DFT results

monoclinic Sr₂AlIn₃S₈ (space group Pm, no. 6) was studied in WC, where its conduction-band effective mass equals 0.29 m_0.